DFT results

Task: estimate the r2SCAN+D3(BJ) result for TiSe3 (P21/m) (+2.4% shear strain between [010] and [100]).
Answer: mean distance to the nearest neighbour 2.452 Å, shortest distance from Ti to its first shell of neighbours 2.587 Å and longest distance from Ti to its first shell of neighbours 2.843 Å